Computed values

crystal & space group & functional & E$_{form}$ [eV per atom] \\
\hline
Ag$_{2}$ZnGeSe$_{3}$Te & Amm2, No. 38 & PBEsol & -0.19 \\